We ran r2SCAN on r2SCAN+rVV10 geometries on one HF molecule in amorphous SiO2 (low density) (at one cell's bottleneck, in a ring of 13 Si and 13 O atoms, centred 2.92 Å from the nearest atom of the undisturbed glass, closest contact H to O 2.60 Å) (remark: not checked against measurements; the glass is a bond-switching model; a lower path may be missing) and found that its E_a for permeation (highest transition state on the easiest route through the glass vs. the free gas) is -0.13 eV and its diffusion barrier (highest point on the lowest-barrier path through the glass, relative to the lowest-energy site) is 0.25 eV.